First-principles data

[HSE06] CsZnI₃ in C2/m: calculated min. direct gap = 4.270 eV
[HSE06] Lu₂ZnO₄ in C2/m, neutral V_{O} center (site 2 of 4), 28-atom cell, from the pure elements: formation energy E_f = 5.10 eV
[optPBE-vdW] titanium diselenide in C2/m, Nb_{Ti} center, 1 in 12: density of states within about 0.4 eV of the Fermi energy = 0.399 states/eV per atom
[PBEsol] terbium vanadate in I4₁/amd, (1 0 0)-oriented surface, 10.7 Å film: net magnetization = 1.00 μB/atom
[PBEsol] Ir₂ZnAl, (110)-oriented film, about 13 Å thick, with Sc for the outermost Ir: ⟨d_NN⟩ = 2.564 Å, out-of-plane distance between the outermost atoms = 11.91 Å, shortest interatomic distance between a substituted site and the remainder of the film = 2.687 Å
[r2SCAN] L12 Pt3Sn in Pm-3m, Re at the Sn position, 1 of 8 replaced: lattice parameter a = 4.020 Å, average distance from the dopant site to its 12 nearest neighbors = 2.787 Å, change in cell volume per atom = -0.738 %
[HSE06] HfZr₂S₆ in P3̄m1, (112̄0)-oriented surface, 4.7 Å film: calculated min. direct gap = 1.378 eV
[HSE06] Sc₂PdAu in P4/mmm, (1 1 0)-oriented surface, 7.0 Å film: calculated band gap E_g = 0.00 eV